Rh2Ga5 in C2/c by PET-OMAD-S (machine-learned potential) (remark: without LO-TO splitting) => highest-frequency Γ mode without LO–TO splitting 285 cm^-1
Ni2CuIn2 in P-3m1 by PBEsol (remark: without LO-TO splitting) => highest-frequency Γ mode without LO–TO splitting 229 cm^-1
Ti3Pd7 in C2/m by PET-OMAD-S (machine-learned potential) (remark: without LO-TO splitting) => highest-frequency Γ mode without LO–TO splitting 243 cm^-1
Ta3Zn2N in P4_132 by SevenNet-0 (machine-learned potential) (remark: without LO-TO splitting) => highest-frequency Γ mode without LO–TO splitting 528 cm^-1